{"formula": "Ag3Cu", "sg": "P-6m2, hexagonal", "xc": "r²SCAN", "enthalpy of formation [eV atom⁻¹]": 0.1}
{"formula": "P", "sg": "P-3m1, trigonal", "case": "nanosheet, 3L", "xc": "r2SCAN+D3(BJ)", "ionization energy [eV]": 5.6}
{"formula": "Li6AsSb(11-20) surface", "sg": "P-6m2, hexagonal", "case": "slab thickness = 11.2 Å", "xc": "rVV10", "computed direct band gap [eV]": 0.856}
{"formula": "NaIrS2", "sg": "P-3m1", "case": "(10-10) surface, 15.7 Å film", "xc": "HSE06", "electron affinity (EA) [eV]": 3.9}
{"formula": "Fe4Ni3(11-20) surface", "sg": "R3m, rhombohedral", "case": "slab thickness = 6.2 Å", "xc": "r²SCAN", "surface formation energy [J/m^2]": 2.3}
{"formula": "RhNbO4(010) surface", "sg": "P2/c, monoclinic", "case": "slab thickness = 11.4 Å", "xc": "MACE-MPA-0 (machine-learned potential)", "surface formation energy [J/m^2]": 1.0}
{"formula": "Ag2BiAlS4", "sg": "Pmn2_1, orthorhombic", "xc": "PBEsol", "computed maximum gap around the Fermi energy [eV]": 1.071, "computed gap between the highest occupied and lowest unoccupied levels [eV]": 1.071}
{"formula": "NiCuF6", "sg": "R-3", "case": "(11-20) surface, 9.7 Å film", "xc": "r2SCAN+rVV10", "remark": "doubtful: the run may have ended in a false, metastable or unconverged electronic or spin state", "ionization energy [eV]": 9.1}
{"formula": "La2RhSn4(010) surface", "sg": "Amm2, orthorhombic", "case": "slab thickness = 9.2 Å", "xc": "PBEsol", "mean distance to the closest neighbouring atom [Å]": 2.800, "geometric slab thickness excluding atomic radii [Å]": 8.071, "shortest nearest-neighbor distance [Å]": 2.530}
{"formula": "Ir2S3(010) surface", "sg": "Pbcn, orthorhombic", "case": "slab thickness = 12.0 Å", "xc": "vdW-DF2", "remark": "doubtful: it includes the strain energy of another functional's geometry", "surface formation energy [J/m^2]": 1.2}
{"formula": "SrCaInN", "sg": "Cmcm", "case": "(001) surface, 9.9 Å film", "xc": "r²SCAN", "mean distance to the closest neighbouring atom [Å]": 2.573, "geometric slab thickness excluding atomic radii [Å]": 7.721, "shortest nearest-neighbor distance [Å]": 2.376}
{"formula": "VTe4", "sg": "P4/nbm, tetragonal", "case": "nanosheet, 2L", "xc": "rVV10", "net magnetic moment μ [μB per atom]": 0.2}
{"formula": "Ba6RhSb2", "sg": "P31m, trigonal", "case": "neutral vacancy on the Ba sublattice (12-fold site), vs. pure elements, 27 atoms/cell", "xc": "PBEsol", "defect formation enthalpy ΔH_f [eV]": 0.6}
{"formula": "RuRh2NiAl4(110) surface", "sg": "P4mm, tetragonal", "case": "slab thickness = 10.5 Å", "xc": "SG4", "remark": "doubtful: it includes the strain energy of another functional's geometry", "surface formation energy [J/m^2]": 2.3}
{"formula": "Zr2InN", "sg": "P6_3/mmc, hexagonal", "case": "Bi substituting for In, substituted fraction x = 1/8", "xc": "r²SCAN", "substitution energy [eV]": 0.6}
{"formula": "Ba2Sr7", "case": "film with its surfaces parallel to the (10-11) planes, thickness ≈ 10 Å, indexed as {811} in the underlying cubic cell, Y substituted for the outermost Sr", "xc": "r²SCAN", "E_vac − E_F [eV]": 2.6}
{"formula": "V5Mo", "sg": "P-3m1, trigonal", "case": "neutral vacancy on the Mo sublattice, V-rich limit, 36-atom supercell", "xc": "MS1", "remark": "doubtful: it includes the strain energy of another functional's geometry", "defect formation enthalpy ΔH_f [eV]": 3.0}
{"formula": "Ti4NiCu", "sg": "P4/mmm, tetragonal", "xc": "MACE-MPA-0 (machine-learned potential)", "elastic constant C44 [GPa]": 85.53, "polycrystalline Poisson's ratio ν (Hill average)": 0.338, "v_L (polycrystal) [km/s]": 6.155, "transverse wave speed c_T in a polycrystalline solid [km/s]": 3.044, "Debye temperature from elastic wave velocities [K]": 411.8}
{"formula": "Pt3Au2Cu4(100) surface", "sg": "C2/m, monoclinic", "case": "slab thickness = 8.0 Å", "xc": "BEEF-vdW", "remark": "doubtful: it includes the strain energy of another functional's geometry", "surface formation energy [J/m^2]": 1.4}
{"formula": "CaMg5Cu2", "sg": "Immm", "case": "(100) surface, 10.2 Å film", "xc": "LDA", "E_vac − E_F [eV]": 3.7}
{"formula": "SnPtS3Se", "sg": "C2/m, monoclinic", "case": "Bi substituting for Pt, substituted fraction x = 1/8", "xc": "HSE06", "computed maximum gap around the Fermi energy [eV]": 0.967, "computed gap between the highest occupied and lowest unoccupied levels [eV]": 0.000}
{"formula": "Ir2ZnGa", "sg": "P4/mmm", "case": "neutral Zn-on-Ga antisite, 32-atom cell", "xc": "HSE06", "mean density of states in a window of roughly ±0.4 eV centred on E_F [states/eV per atom]": 0.212}
{"formula": "chalcopyrite ZnSnAs2", "sg": "I-42d", "case": "Be substituting for Zn, 1 in 8", "xc": "HSE06", "remark": "doubtful: it includes the strain energy of another functional's geometry", "substitution energy [eV]": 0.2}
{"formula": "Sc2NiIn", "sg": "P4/mmm, tetragonal", "case": "neutral interstitial C atom, vs. pure elements, 32 atoms/cell", "xc": "PET-OMAD-S (machine-learned potential)", "defect formation enthalpy ΔH_f [eV]": -0.6}
{"formula": "LiBa2GaS4", "sg": "P2_1/m, monoclinic", "case": "Br substituting for S (site 1 of 3), substituted fraction x = 1/16", "xc": "HSE06", "a-axis lattice constant [Å]": 7.195, "cell parameter along the b axis [Å]": 7.011, "lattice parameter c [Å]": 8.441, "average distance from the impurity site to the 2 nearest atoms [Å]": 2.766, "relative change in mean atomic volume [%]": 1.978}
{"formula": "Pt3S2Se2Te2(010) surface", "sg": "Cm, monoclinic", "case": "slab thickness = 7.7 Å", "xc": "PBEsol", "computed energy band gap [eV]": 0.0}
{"formula": "Mg4Au2In(10-11) surface", "sg": "R-3m, rhombohedral", "case": "slab thickness = 4.0 Å", "xc": "r2SCAN+SOC", "remark": "doubtful: it includes the strain energy of another functional's geometry", "surface formation energy [J/m^2]": 0.9}
{"formula": "LaHCl2", "sg": "R3m, rhombohedral", "case": "neutral vacancy on the Cl sublattice (site 1 of 2), 28-atom host supercell", "xc": "r2SCAN+D3(BJ)-ATM", "net spin magnetic moment per cell [Bohr magnetons]": 1, "largest on-site spin moment [Bohr magnetons]": 0.065}
{"formula": "cubic InP", "sg": "F-43m, cubic", "xc": "mBEEF", "remark": "doubtful: it includes the strain energy of another functional's geometry", "enthalpy of formation [eV atom⁻¹]": -0.3, "experimental value": "formation enthalpy = -88.7 kJ/mol (298 K)"}
{"formula": "inverse spinel NiCo2O4", "sg": "Imma, orthorhombic", "case": "neutral Ni on the Co site (6-fold site), 28-atom host supercell", "xc": "PBEsol", "remark": "doubtful", "mean density of states in a window of roughly ±0.4 eV centred on E_F [states/eV per atom]": 0.473, "near-E_F spin polarization [%]": -68.24, "net spin magnetic moment per cell [Bohr magnetons]": 7, "largest on-site spin moment [Bohr magnetons]": 2.227}
{"formula": "PbZnTe2", "case": "neutral vacancy on the Zn sublattice in a sheet, 36-atom host supercell", "xc": "HISS", "remark": "doubtful", "electron affinity (EA) [eV]": 6.0}
{"formula": "Zr3Ta2C5", "sg": "C2/m", "case": "W substituting for Ta, 1 in 6", "xc": "PBEsol", "mean density of states in a window of roughly ±0.4 eV centred on E_F [states/eV per atom]": 0.278}